First-principles data

When AlN (2H, P63mc) is measured, the band gap is 6.2 eV (direct). Within DFT (LDA), AlN (Fm-3m) is found to have a computed energy gap of 4.60 eV. Within DFT-PBEsol, tetragonal ScZrRu3Ni3 (P-4m2) (pressurized to 5 GPa) is found to have a volume of 13.3 Å^3/atom.